Crystal, Space group, Case, Theory, Remark, Mean distance to the closest neighbouring atom [Å], Extent of the slab's atomic coordinates along the surface normal [Å], Minimum atomic pair distance r_min [Å]
Mg2Y6C, "C2/m, #12", "(110) face, 11.4 Å thick film", DFT-PBEsol, -, 2.616, 8.483, 2.384
Ti6MnP2, P-62m, "(10-10) surface, 5.9 Å film", DFT (r2SCAN), doubtful, 2.460, 4.447, 2.412